compound & symmetry & case & theory & result \\
\hline
Mg2RuAl & Cmcm & - & PBEsol+DMFT & largest persistent d-electron local moment in the paramagnet 0.070 μ_B; maximum equal-time d-shell moment 1.296 μ_B; quasiparticle mass enhancement 1.082 \\
Co$_3$NiCu$_2$ & P$\bar{6}$m2 & (11$\bar{2}$0) facet, 4.9 Å film & hybrid DFT (HSE06) & highest spin moment of any atom 2.068 μ_B \\